First-principles data

| Compound | Symmetry | Theory | Result |
|---|---|---|---|
| LiPdCu2 | P4/mmm | DFT-r2SCAN | phonon-limited resistivity at 300 K along the best direction in r2SCAN 3.41 μΩ cm; ratio of the highest to the lowest resistivity by direction in r2SCAN 1.13; phonon-limited resistivity at 77 K by Ziman's formula 0.53 μΩ cm; rise of the phonon-limited resistivity with temperature at 300 K in r2SCAN 0.372 % per K; Drude lifetime of the electrons at 300 K in r2SCAN 27.4 fs; plasma energy in r2SCAN 7.10 eV |
| MgPt2Be | P4/mmm | DFT-r2SCAN | phonon-limited resistivity at 300 K along the best direction in r2SCAN 3.72 μΩ cm; ratio of the highest to the lowest resistivity by direction in r2SCAN 1.1; phonon-limited resistivity at 77 K by Ziman's formula in r2SCAN 0.61 μΩ cm; rise of the phonon-limited resistivity with temperature at 300 K 0.38 % per K; Drude lifetime of the electrons at 300 K in r2SCAN 22.5 fs; plasma energy in r2SCAN 7.40 eV |
| YbAuSi | Imm2 | DFT-r2SCAN | phonon-limited resistivity at 300 K along the best direction in r2SCAN 19.88 μΩ cm |
| Pt2CdZn | P4/mmm | DFT-r2SCAN | phonon-limited resistivity at 300 K along the best direction in r2SCAN 2.74 μΩ cm; ratio of the highest to the lowest resistivity by direction in r2SCAN 1.43; phonon-limited resistivity at 77 K by Ziman's formula in r2SCAN 0.68 μΩ cm; rise of the phonon-limited resistivity with temperature at 300 K in r2SCAN 0.347 % per K; Drude lifetime of the electrons at 300 K 27.7 fs; plasma energy in r2SCAN 7.18 eV |
| LiPd | P-6m2 | DFT-r2SCAN | phonon-limited resistivity at 300 K along the best direction in r2SCAN 2.24 μΩ cm; ratio of the highest to the lowest resistivity by direction in r2SCAN 4.23; phonon-limited resistivity at 77 K by Ziman's formula 0.47 μΩ cm; rise of the phonon-limited resistivity with temperature at 300 K in r2SCAN 0.37 % per K; Drude lifetime of the electrons at 300 K in r2SCAN 41.5 fs; plasma energy in r2SCAN 6.26 eV |
| LiLu2Al | Fm-3m | DFT-r2SCAN | phonon-limited resistivity at 300 K along the best direction in r2SCAN 39.03 μΩ cm; ratio of the highest to the lowest resistivity by direction in r2SCAN 1; phonon-limited resistivity at 77 K by Ziman's formula 6.27 μΩ cm; rise of the phonon-limited resistivity with temperature at 300 K in r2SCAN 0.37 % per K; Drude lifetime of the electrons at 300 K in r2SCAN 22.8 fs; plasma energy in r2SCAN 2.34 eV |
| CoCuBe2 | P4/mmm | DFT-r2SCAN | phonon-limited resistivity at 300 K along the best direction in r2SCAN 5.55 μΩ cm; ratio of the highest to the lowest resistivity by direction in r2SCAN 1.64; phonon-limited resistivity at 77 K by Ziman's formula in r2SCAN 0.52 μΩ cm; rise of the phonon-limited resistivity with temperature at 300 K 0.44 % per K; Drude lifetime of the electrons at 300 K in r2SCAN 23.2 fs; plasma energy in r2SCAN 5.75 eV |
| Y2MgH2 | I4/mmm | DFT-r2SCAN | phonon-limited resistivity at 300 K along the best direction in r2SCAN 20.75 μΩ cm |